- MnCo2Sn3 [Cmmm]: the RPA on the volume (on r2SCAN's orbitals) RPA equilibrium volume 17.56 A^3/atom